First-principles data

B_Ga-As_Ga in cubic GaAs (charge 0, atom: As with 4 As at 2.53 to 2.67 Å, part of the defect) was studied in PBEsol ΔSCF on r²SCAN geometries (remark: such values missed their lab check; one k-point can split like atoms by about 0.3 eV; less sure, as charge may have moved towards the hole), where its ΔE_B(As 3d) relative to the perfect crystal equals 0.71 eV.